DFT results

An O atom (bonded to 2 Ga at 1.79 to 1.82 Å) in indium gallium oxide (amorphous, 1 In per 5 Ga) (sample 4, generated by quenching, no defect introduced) was studied in HSE06 on r2SCAN geometries (remark: such values missed their lab check; a learned potential made the glass), where its ¹⁷O quadrupole coupling constant (C_Q) equals -6.93 MHz.
An O atom (bonded to 4 Zn; 3.41 Å from the defect) at an O vacancy holding one H (charge +1; as H on metal; the missing O was bonded to 2 In and 2 Zn; nearest metals Zn at 2.0 Å, Zn at 2.0 Å, In at 2.2 Å, In at 2.9 Å and Zn at 3.2 Å) in indium zinc oxide (amorphous, 1 In per 5 Zn) was studied in LAK on r2SCAN geometries (remark: such values missed their lab check; a learned potential made the glass), where its ¹⁷O quadrupole coupling constant (C_Q) equals -2.69 MHz.
Within HSE06 on r2SCAN geometries, an O atom (bonded to 1 In, 1 Ga and 2 Zn; 3.88 Å from the defect) at interstitial H (charge -1; as H on metal; nearest metals In at 1.8 Å, Zn at 2.0 Å, In at 2.6 Å, Ga at 3.0 Å and Ga at 3.2 Å) in In-Ga-Zn oxide (amorphous, 4:1:1 metal atomic ratio) (remark: such values missed their lab check; a learned potential made the glass; usually not the lowest form at this charge) is found to have a ¹⁷O quadrupole coupling constant (C_Q) of 2.55 MHz.
An O atom (bonded to 2 In and 2 Zn; 2.58 Å from the defect) at an O vacancy holding one H (charge -1; as H on metal; the missing O was bonded to 2 In and 2 Zn; nearest metals Zn at 1.9 Å, In at 1.9 Å, Zn at 2.1 Å, In at 2.4 Å and Zn at 2.7 Å) in indium zinc oxide (amorphous, 1 In per 3 Zn) was studied in LAK on r2SCAN geometries (remark: such values missed their lab check; a learned potential made the glass; it may ionize in a larger cell; metals trap two of the electrons, and in HSE06 such forms are almost never as stable as charge +1), where its ¹⁷O quadrupole coupling constant (C_Q) equals 3.41 MHz.
Within r2SCAN, an O atom (bonded to 4 Zn at 1.87 to 2.07 Å) in gallium zinc oxide (amorphous, 1 Ga per 5 Zn) (sample 4, generated by quenching, no defect introduced) (remark: such values missed their lab check; a learned potential made the glass) is found to have a ¹⁷O quadrupole coupling constant (C_Q) of -2.26 MHz and an EFG asymmetry parameter η of 0.72.
Within LAK on r2SCAN geometries, an O atom (bonded to 1 In and 3 Zn; 3.23 Å from the defect) at interstitial H (charge +1; as a hydroxyl; nearest metals Zn at 2.3 Å, Zn at 2.5 Å, In at 2.7 Å, In at 2.7 Å and In at 2.7 Å) in amorphous In-Zn oxide (In:Zn = 1:2) (remark: such values missed their lab check; a learned potential made the glass) is found to have a ¹⁷O quadrupole coupling constant (C_Q) of 1.47 MHz.
Within HSE06 on r2SCAN geometries, an O atom (bonded to 1 In and 3 Zn; 3.95 Å from the defect) at an O vacancy holding two H (charge 0; as two H on metals; the missing O was bonded to 3 In and 1 Zn; nearest metals In at 2.0 Å, Zn at 2.3 Å, In at 2.5 Å, In at 2.5 Å and Zn at 2.6 Å) in In-Ga-Zn oxide (amorphous, 2:1:3 metal atomic ratio) (remark: such values missed their lab check; a learned potential made the glass) is found to have a ¹⁷O quadrupole coupling constant (C_Q) of -3.01 MHz.
Within LAK on r2SCAN geometries, an O atom (bonded to 3 In and 1 Zn; 2.93 Å from the defect) at an O vacancy holding two H (charge +2; as one H on metal and a hydroxyl; the missing O was bonded to 2 In and 1 Zn; nearest metals Zn at 1.9 Å, In at 2.3 Å, In at 2.5 Å, Zn at 2.7 Å and In at 3.4 Å) in indium zinc oxide (amorphous, 5 In per 1 Zn) (remark: such values missed their lab check; a learned potential made the glass) is found to have a ¹⁷O quadrupole coupling constant (C_Q) of 4.52 MHz.